Computed values

Q: What does r2SCAN+rVV10, at 300 K with vibrations give for Al₅Cu₆Mn₁₃Te₂₄ (#21)?
A: The mean atomic volume at room temperature (r²SCAN, lattice vibrations included) is 29.03 A^3/atom.